* TiNi6Cu (space group P4/mmm): DFT (r2SCAN) mean atomic volume 11.1 Å3/atom
* TiCrRh6 (space group P4/mmm): DFT (r2SCAN) elastic stiffness C11 457 GPa, elastic stiffness C12 96.8 GPa, elastic stiffness C13 177 GPa, elastic stiffness C33 374 GPa, elastic stiffness C44 180 GPa, elastic stiffness C66 99.3 GPa
* CaVF4 (space group I41md): r2SCAN+U average Bader charge of Ca 1.68 e, average Bader charge of V 1.63 e, average Bader charge of F -0.83 e
* RhGe2Te2Se2 (space group C2/m): r2SCAN+rVV10 average Bader charge of Rh -0.32 e, average Bader charge of Ge 0.62 e, average Bader charge of Te 0.05 e, average Bader charge of Se -0.51 e
* SrPdBr5 (space group C2/c): r2SCAN+rVV10 total magnetic moment per atom 0.00 μB/atom
* NH4CoPO4·H2O (space group Pnma): r2SCAN+U+rVV10 effective electron mass in the b direction 11 m_0
* CsBeH3 (space group C2/m): DFT (r2SCAN) shear modulus of elasticity 6.4 GPa, Young modulus 16.6 GPa, transverse contraction ratio 0.29, calculated density 2.84 g/cc, bulk modulus of elasticity 12.9 GPa, universal elastic anisotropy index 1.7
* C18H12AuS12 (space group P-1): r2SCAN+rVV10 interband part of Im ε(ω) at a photon energy of 3 eV 5.1, interband part of Im ε(ω) at a photon energy of 5 eV 3.6